First-principles data

## Tb2NiMnO6 in P21/c
r2SCAN+U results
modulus of rigidity: 92 GPa
modulus of elasticity in tension: 239 GPa

## Br3MnRb in #185
r2SCAN+U+rVV10 results
modulus of rigidity: 7 GPa
modulus of elasticity in tension: 18 GPa

## CoGe6Lu2 in #12
DFT-r2SCAN results
modulus of rigidity: 67 GPa
modulus of elasticity in tension: 166 GPa

## Zr2SeS2 in C2/m
DFT-r2SCAN results
modulus of rigidity: 47 GPa
modulus of elasticity in tension: 117 GPa

## CrMgO4 in #63
DFT-r2SCAN results
modulus of rigidity: 48 GPa
modulus of elasticity in tension: 118 GPa

## CuRh3Zn4 in #139
DFT-r2SCAN results
modulus of rigidity: 73 GPa
modulus of elasticity in tension: 192 GPa

## pyrite-type NiAs2 in Pa-3
DFT-r2SCAN results
modulus of rigidity: 75 GPa
modulus of elasticity in tension: 187 GPa

## Ca3Cu8Sn4 in P63mc
DFT-r2SCAN results
modulus of rigidity: 36 GPa
modulus of elasticity in tension: 93 GPa